When GaPt5Sc (space group P4/mmm) is calculated with r2SCAN, the average Bader charge of Sc is 1.73 e, the average Bader charge of Pt is -0.51 e and the average Bader charge of Ga is 0.85 e. When Ga6Mg5 (space group Cmmm) is calculated with r2SCAN, the Im ε_inter at ħω = 0.5 eV is 55, the Im ε_inter at ħω = 0.75 eV is 31, the Im ε_inter at ħω = 1 eV is 20, the Im ε_inter at ħω = 1.25 eV is 13, the Im ε_inter at ħω = 1.5 eV is 12 and the Im ε_inter at ħω = 2 eV is 31. When Bi2GaLa (space group P4/mmm) is calculated with r2SCAN+rVV10, the elastic constant C11 is 69.5 GPa, the elastic constant C12 is 48.5 GPa, the elastic constant C13 is 49.4 GPa, the elastic constant C33 is 77.2 GPa, the elastic constant C44 is 30.7 GPa and the elastic constant C66 is 18.8 GPa. We ran r2SCAN on Co4P3Zr2 (space group P-62m) and found that its Zr 4d PDOS per atom integrated over occupied states is 3.3, its DOS-weighted average of E − EF over occupied Zr 4d states is -3.20 eV, its Co 3d PDOS per atom integrated over occupied states is 7.9, its DOS-weighted average of E − EF over occupied Co 3d states is -2.16 eV, its P 3p PDOS per atom integrated over occupied states is 3.7 and its DOS-weighted average of E − EF over occupied P 3p states is -5.32 eV. When FePt4 (space group C2) is calculated with r2SCAN, the bulk elastic modulus is 246 GPa. When C10H4Cl2N2S (space group P-1) is calculated with HSE06, the computed smallest direct gap is 2.18 eV and the computed electronic band gap Eg with SOC included is 2.18 eV. When RhCuAuIn (space group Pmmm) is calculated with r2SCAN, the elastic constant C11 is 220 GPa, the elastic constant C12 is 149 GPa, the elastic constant C13 is 122 GPa, the elastic constant C22 is 223 GPa, the elastic constant C23 is 123 GPa and the elastic constant C33 is 224 GPa. When AlCr8Nb3 (space group R3m) is calculated with r2SCAN, the PDOS(EF) of niobium 4d orbitals per eV per atom of Nb is 0.39, the PDOS(EF) of chromium 3d orbitals per eV per atom of Cr is 0.60 and the PDOS(EF) of aluminum 3p orbitals per eV per atom of Al is 0.082. We ran r2SCAN+rVV10 on Ba4BiP (space group P4/mmm) and found that its Im ε_inter at ħω = 0.5 eV is 12, its Im ε_inter at ħω = 0.75 eV is 3.5, its Im ε_inter at ħω = 1 eV is 2.9, its Im ε_inter at ħω = 1.25 eV is 2.5, its Im ε_inter at ħω = 1.5 eV is 4.3 and its Im ε_inter at ħω = 2 eV is 4.1. When CuFeZn2 (space group R-3m) is calculated with r2SCAN, the Im ε_inter at ħω = 3 eV is 14 and the Im ε_inter at ħω = 5 eV is 6.3. We ran r2SCAN on GaNiSr2Zn6 (space group R-3m) and found that its optical absorption per unit volume of a small spherical particle in water between 400 and 700 nm is 17 μm²/μm³ and its optical absorption per unit volume of a small spherical particle in water between 700 and 1350 nm is 5.0 μm²/μm³. When In4PdPt3Sr2 (space group P-4m2) is calculated with r2SCAN, the PDOS(EF) of strontium 4d orbitals per eV per atom of Sr is 0.39, the PDOS(EF) of palladium 4d orbitals per eV per atom of Pd is 0.22, the PDOS(EF) of platinum 5d orbitals per eV per atom of Pt is 0.28, the PDOS(EF) of indium 5s orbitals per eV per atom of In is 0.086 and the PDOS(EF) of indium 5p orbitals per eV per atom of In is 0.51. When CeMgSi2 (space group I41/amd) is calculated with r2SCAN, the atomic volume is 20.9 Å3/atom. We ran r2SCAN on ordered Mg0.5Zn0.5Au (space group P4/mmm) and found that its Im ε_inter at ħω = 0.5 eV is 32, its Im ε_inter at ħω = 0.75 eV is 20, its Im ε_inter at ħω = 1 eV is 23, its Im ε_inter at ħω = 1.25 eV is 22, its Im ε_inter at ħω = 1.5 eV is 25 and its Im ε_inter at ħω = 2 eV is 24. When Ni5PdSe12 (space group C2/m) is calculated with r2SCAN+rVV10, the formation enthalpy is -0.33 eV atom⁻¹. When Ba2O9Ti5 (space group Pmm2) is calculated with r2SCAN+U, the linear pressure coefficient of Eg is -3.1 meV/GPa, the computed hydrostatic deformation potential of the gap (dE_g/dlnV) is 0.52 eV, the computed derivative of the smallest direct gap with respect to ln V is 1.92 eV, the fractional change in magnetic moment per fractional change in volume is 1.93 and the inverse volume compressibility is 165 GPa. When Te5V (space group Cmcm) is calculated with r2SCAN+rVV10, the PDOS(EF) of vanadium 3d orbitals per eV per atom of V is 0.13, the PDOS(EF) of tellurium 5s orbitals per eV per atom of Te is 0.006 and the PDOS(EF) of tellurium 5p orbitals per eV per atom of Te is 0.10. We ran r2SCAN on Bi2HoIO4 (space group P4/mmm) and found that its density of states effective mass for electrons is 0.25 m₀, its effective density of states at the conduction band edge at room temperature is 3.2e+18 cm^-3, its E_CB2 − E_CB1 is 1.73 eV, its hole eff. mass is 0.75 m₀, its hole density-of-states effective mass is 3.3 m₀ and its NV (300 K) is 1.5e+20 cm^-3. We ran r2SCAN on HfSiTi2 (space group Cmcm) and found that its formation enthalpy is -0.54 eV atom⁻¹. When AgS4TlY2 (space group Cmcm) is calculated with r2SCAN, the average Bader charge of Tl is 0.65 e, the average Bader charge of Ag is 0.29 e, the average Bader charge of Y is 2.04 e and the average Bader charge of S is -1.25 e. When RuV7 (space group I4/mmm) is calculated with r2SCAN (remark: metallic, and in good metals electrons carry most of the heat), the ratio of bulk modulus to shear modulus is 4.33, the speed of sound (longitudinal) is 6.26 km/s, the S-wave velocity VS is 2.63 km/s, the mean sound speed is 2.97 km/s, the Debye temperature θD is 375 K and the κph,min is 1.1 W/(m K). When Ga3N3Ti2V4 (space group C2/c) is calculated with r2SCAN, the elastic constant C44 is 136 GPa, the elastic constant C55 is 136 GPa, the elastic constant C66 is 109 GPa, the elastic constant C15 is -0.6 GPa, the elastic constant C25 is -2.2 GPa and the elastic constant C35 is 1.1 GPa. We ran r2SCAN+rVV10 on Cu2PRb4Sb (space group Amm2) and found that its energy separation between the two highest valence bands is 0.15 eV. When ordered Hf1.5Zr1.5Co2 (space group Amm2) is calculated with r2SCAN, the electronic DOS at the Fermi energy is 0.90 per eV per atom.